First-principles data

| crystal | symmetry | method | remark | magnetic moment [μ_B/atom] |
|---|---|---|---|---|
| BaPdAl<sub>2</sub>O<sub>5</sub> | Cmcm, No. 63 | HSE06 hybrid DFT | - | 0.00 |
| FeScSb<sub>2</sub>O<sub>6</sub> | Immm, No. 71 | r2SCAN+U+rVV10 | - | 0.00 |
| Ru2CrSi | Fm-3m | r2SCAN meta-GGA | - | 0.00 |
| YMo5 | P21/c | r2SCAN meta-GGA | - | 0.02 |
| V<sub>3</sub>Ni<sub>2</sub>Si | Fd-3m, No. 227 | DFT (PBEsol) | - | 0.00 |
| Sn3MoO6 | P21 | r2SCAN+rVV10 | - | 0.00 |
| Y<sub>5</sub>C<sub>3</sub>P | R3, No. 146 | r2SCAN meta-GGA | - | 0.00 |
| Ga<sub>7</sub>Al<sub>4</sub>As<sub>11</sub> | Imm2, No. 44 | r2SCAN meta-GGA | - | 0.00 |
| MgHf<sub>3</sub>Mo | P4/mmm, No. 123 | r2SCAN meta-GGA | - | 0.00 |
| MnNi2 | Immm | r2SCAN meta-GGA | - | 0.00 |
| Mn<sub>2</sub>N<sub>3</sub> | P-3m1, No. 164 | r2SCAN meta-GGA | - | 0.00 |
| Sn<sub>3</sub>SiO<sub>5</sub> | P2/c, No. 13 | r2SCAN+rVV10 | - | 0.00 |
| Ba<sub>3</sub>Sn<sub>3</sub>Bi<sub>4</sub> | P2/m, No. 10 | r2SCAN meta-GGA | - | 0.00 |
| CaAl<sub>2</sub>HfO<sub>6</sub> | Pbcn, No. 60 | r2SCAN meta-GGA | - | 0.00 |
| YInW2N6 | C2/c | r2SCAN meta-GGA | - | 0.00 |
| NaAgXeO2 | I41/amd | r2SCAN meta-GGA | - | 0.00 |
| La4AsO2 | P3 | r2SCAN+rVV10 | the magnetic order is undecided | 0.05 |
| Fe<sub>6</sub>Sn<sub>2</sub>C | P-3m1, No. 164 | r2SCAN meta-GGA | - | 0.00 |
| LuFe<sub>4</sub>P<sub>2</sub> | P4<sub>2</sub>/mnm, No. 136 | r2SCAN meta-GGA | - | 1.45 |
| Cs(O<sub>2</sub>)<sub>2</sub>Cl | Cm, No. 8 | r2SCAN meta-GGA | - | 0.00 |
| BaW2O7 | I4/mmm | r2SCAN meta-GGA | - | 0.00 |
| SrSc2TiS6 | P212121 | r2SCAN+rVV10 | - | 0.00 |
| defect chalcopyrite ZnIn<sub>2</sub>Te<sub>4</sub> | - | r2SCAN+rVV10 | - | 0.00 |
| Mo<sub>3</sub>Fe | Pm-3n, No. 223 | DFT (PBEsol) | - | 0.48 |
| Mn<sub>2</sub>O<sub>2</sub>(BO<sub>3</sub>) | Cmcm, No. 63 | HSE06 hybrid DFT | the magnetic order is undecided | 0.88 |
| PdAgGa2 | F-43m | r2SCAN meta-GGA | - | 0.00 |
| Sn<sub>2</sub>IrO<sub>6</sub> | R-3m, No. 166 | r2SCAN+rVV10 | - | 0.06 |
| YMn2Co | F-43m | r2SCAN meta-GGA | - | 0.43 |
| AgMnSbO<sub>4</sub>F<sub>2</sub> | P2<sub>1</sub>/c, No. 14 | r2SCAN+U+rVV10 | - | 0.00 |
| Sr<sub>4</sub>TiV<sub>3</sub>O<sub>12</sub> | Im-3m, No. 229 | r2SCAN meta-GGA | - | 0.15 |
| AlOsO4 | P-1 | r2SCAN meta-GGA | - | 0.00 |
| Mg<sub>2</sub>InC | P4/mmm, No. 123 | r2SCAN meta-GGA | - | 0.00 |